Calculated properties

* Mn2Li5Ga (Pbam), in the Mn2Ag5Ga lattice: DFT (PBEsol) mean distance to the nearest neighbour 2.658 Å, mean distance from the Li site to its 12 nearest neighbours 2.847 Å
* Zr6RuRh (I4/mmm), -3.6% equibiaxial strain in (001), other strain components zero: r2SCAN meta-GGA mean distance to the nearest neighbour 2.846 Å, shortest distance from Zr to its first shell of neighbours 2.779 Å, longest distance from Zr to its first shell of neighbours 3.731 Å
* ScPd2Ga4 (R-3m), +2% strain along the [11-20] axis, no transverse cell relaxation: r2SCAN meta-GGA mean distance to the nearest neighbour 2.595 Å, shortest distance from Ga to its first shell of neighbours 2.555 Å, longest distance from Ga to its first shell of neighbours 3.014 Å
* TiCuSiP (P4/nmm), in the ZrCuSiP lattice: r2SCAN meta-GGA mean distance to the nearest neighbour 2.543 Å, mean distance from the Ti site to its 12 nearest neighbours 2.889 Å
* InGaAlSb3 (Cm), +3% strain along the [001] axis, no transverse cell relaxation: HSE06 hybrid DFT mean distance to the nearest neighbour 2.715 Å, shortest distance from Sb to its first shell of neighbours 2.685 Å, longest distance from Sb to its first shell of neighbours 2.859 Å
* CuSnGeO5 (C2/c), in the CdSnGeO5 lattice: r2SCAN meta-GGA mean distance to the nearest neighbour 1.841 Å, mean distance from the Cu site to its 5 nearest neighbours 2.288 Å
* In5As3S3 (Pmm2), +3.6% equibiaxial strain in (010), other strain components zero: HSE06 hybrid DFT mean distance to the nearest neighbour 2.541 Å, shortest distance from S to its first shell of neighbours 2.401 Å, longest distance from S to its first shell of neighbours 2.599 Å
* AlRu7 (P2/m), in the AlCu7 lattice: r2SCAN meta-GGA mean distance to the nearest neighbour 2.537 Å, mean distance from the Ru site to its 12 nearest neighbours 2.558 Å
* Ag2GeS3 (Cmc2_1), -3.6% strain along the [010] axis, no transverse cell relaxation: HSE06 hybrid DFT mean distance to the nearest neighbour 2.291 Å, shortest distance from Ag to its first shell of neighbours 2.505 Å, longest distance from Ag to its first shell of neighbours 2.562 Å
* ordered SrS0.25Se0.75 (Cmmm), in the Ba4SSe3 lattice: r2SCAN meta-GGA mean distance to the nearest neighbour 3.278 Å, mean distance from the Sr site to its 6 nearest neighbours 3.295 Å
* HfFePd6 (P4/mmm), in the HfTiPd6 lattice: r2SCAN meta-GGA mean distance to the nearest neighbour 2.755 Å, mean distance from the Fe site to its 12 nearest neighbours 2.764 Å
* Cu5Sn (Cmmm), in the Ni5Sn lattice: DFT (PBEsol) mean distance to the nearest neighbour 2.482 Å, mean distance from the Cu site to its 12 nearest neighbours 2.545 Å
* Cu2GeP2 (I-42d), in the Cu2SiP2 lattice: r2SCAN meta-GGA mean distance to the nearest neighbour 2.251 Å, mean distance from the Ge site to its 4 nearest neighbours 2.286 Å
* MgCoIrSn (F-43m), in the MgRuIrSn lattice: r2SCAN meta-GGA mean distance to the nearest neighbour 2.724 Å, mean distance from the Co site to its 8 nearest neighbours 2.724 Å
* SrIr2O6 (P-31m), +2.25% strain along the [0001] axis, no transverse cell relaxation: r2SCAN meta-GGA mean distance to the nearest neighbour 2.036 Å, shortest distance from O to its first shell of neighbours 1.970 Å, longest distance from O to its first shell of neighbours 1.970 Å
* BaSrRhH5 (Imm2), +2.4% uniaxial strain along [100], other dimensions held: HSE06 hybrid DFT mean distance to the nearest neighbour 1.968 Å, shortest distance from Rh to its first shell of neighbours 1.679 Å, longest distance from Rh to its first shell of neighbours 1.801 Å
* LaNiAl (P-62m), +2.4% equibiaxial strain in (0001), other strain components zero: r2SCAN meta-GGA mean distance to the nearest neighbour 2.806 Å, shortest distance from La to its first shell of neighbours 2.994 Å, longest distance from La to its first shell of neighbours 3.773 Å
* NbNi2Rh3Al2 (P3m1), in the NbNi2Cu3Al2 lattice: r2SCAN meta-GGA mean distance to the nearest neighbour 2.405 Å, mean distance from the Rh site to its first shell of neighbours 2.610 Å
* CuAlTe2 (I-42d), -2.25% strain along the [001] axis, no transverse cell relaxation: HSE06 hybrid DFT mean distance to the nearest neighbour 2.591 Å, shortest distance from Cu to its first shell of neighbours 2.583 Å, longest distance from Cu to its first shell of neighbours 2.583 Å
* Hf2VS2Se4 (P3m1), in the Hf2TaS2Se4 lattice: rev-vdW-DF2 mean distance to the nearest neighbour 2.564 Å, mean distance from the V site to its 6 nearest neighbours 2.496 Å
* Na3TaSe4 (I-42m), in the Na3TaS4 lattice: HSE06 hybrid DFT mean distance to the nearest neighbour 2.512 Å, mean distance from the Se site to its first shell of neighbours 2.369 Å
* IrCuAl (Imma), in the CoCuAl lattice: DFT (PBEsol) mean distance to the nearest neighbour 2.459 Å, mean distance from the Ir site to its 6 nearest neighbours 2.357 Å
* K6OSe2 (P-3m1), shear strain of +3% between the [1-100] and [0001] directions: HSE06 hybrid DFT mean distance to the nearest neighbour 2.749 Å, shortest distance from K to its first shell of neighbours 2.578 Å, longest distance from K to its first shell of neighbours 2.579 Å
* MnN2Se2 (P-3m1), +3% equibiaxial strain in (0001), other strain components zero: r2SCAN+rVV10 mean distance to the nearest neighbour 1.945 Å, shortest distance from N to its first shell of neighbours 1.108 Å, longest distance from N to its first shell of neighbours 1.108 Å